Simulation summary

1. m-hafnia, P-for-Hf substitution (P_Hf), net spin 0 μB at charge +1 and 1 μB at charge 0, in a metastable form at charge +1: HISS (remark: one charge is never the lowest (negative U); the carrier changes its orbital on the way; one vibration describes it poorly; the host also self-traps holes; from an extrapolated curve; such barriers missed their lab check, and real ones can be far lower) ΔE_b for h⁺ capture (Marcus), initial charge state 0 0.00 eV
2. β-silicon nitride, N on the Si site (N_Si), net spin 0 μB at charge -1 and 1 μB at charge -2: DD-r²SCAN (remark: such barriers missed their lab check, and real ones can be far lower) Marcus barrier for electron capture in charge state -1 1.21 eV, classical barrier for hole capture at charge state -2 (configuration-coordinate diagram) 1.51 eV, ΔE_b for h⁺ capture (Marcus), initial charge state -2 1.00 eV
3. diamond cubic Si [Fd-3m], S on Si's site next to interstitial H, net spin 0 μB at charge +1 and 1 μB at charge 0: HSE06 hybrid DFT (remark: depends on the cell's size; such barriers missed their lab check, and real ones can be far lower) Marcus barrier for electron capture in charge state +1 0.00 eV
4. low quartz (silicon dioxide), Fe-for-Si substitution (Fe_Si), net spin 3 μB at charge +1 and 4 μB at charge 0: DD-r²SCAN (remark: the carrier changes its orbital on the way; such barriers missed their lab check, and real ones can be far lower) ΔE_b for h⁺ capture (Marcus), initial charge state 0 0.09 eV
5. 4H-silicon carbide, Ti–vacancy complex (Ti_Si–Vac_C), on the hexagonal site of C and the quasi-cubic site of Si, net spin 0 μB at charge 0 and 1 μB at charge -1: HSE06 hybrid DFT (remark: the spin is unsure; a lower electronic state was found; such barriers missed their lab check, and real ones can be far lower) Marcus barrier for electron capture in charge state 0 0.31 eV, ΔE_b for h⁺ capture (Marcus), initial charge state -1 1.11 eV